When Pb₅C₄Ge (space group I4̄) is calculated with DFT-HSE06, the calculated band gap is 0.0 eV.
When TiRh₂Ge₂ (space group I4/mmm) (biaxially strained by +1% in the (001) plane) is calculated with DFT-HSE06, the D(E) averaged from about 0.2 eV below to about 0.2 eV above EF is 0.415 states/eV per atom, the total energy per atom referenced to zero strain is 2.961 meV atom⁻¹ and the mean biaxial stress (tension positive) is 2.679 GPa.
We ran MACE-MPA-0 (machine-learned potential) on Ti₂AgCuAl₂ (space group P6̄m2) (remark: without LO-TO splitting) and found that its top zone-centre optical mode is 335 1/cm.
When Rb4KAgTe2H2 (space group I4/mmm) is calculated with DFT-PBEsol, the direction-averaged hole mass mh (harmonic mean) is 0.512 m₀, the polycrystalline shear modulus in the Voigt-Reuss-Hill approximation is 10.80 GPa, the Young's modulus E in the Hill approximation is 26.77 GPa, the max. Γ phonon freq. (computed cell) is 1369 1/cm, the isotropic Poisson ratio (VRH) is 0.239 and the longitudinal sound velocity vl (polycrystalline) is 2.778 km/s.